Computed values

compound & case & method & remark & ionization potential E_vac − E_VBM at the positively polarized surface [eV] & ionization potential (IP) of the negative polar face [eV] & χ (P⁺ surface) [eV] & electron affinity (negative polarization face) [eV] & calculated electronic band gap (counting any surface states) [eV] \\
\hline
polar o-phase (Pca21) HfO2 (001) film with 3 layers of metal ions and vacuum on both sides & P ∥ c, F⁻(ads) on the P+ face and substitutional F_O on the P− face, 1 of each per 26 Å² cell & HSE06 on r²SCAN+rVV10 geometries & not checked against measurements; the k-mesh can miss a band edge & 6.83 & 8.25 & 2.08 & 3.49 & 4.8 \\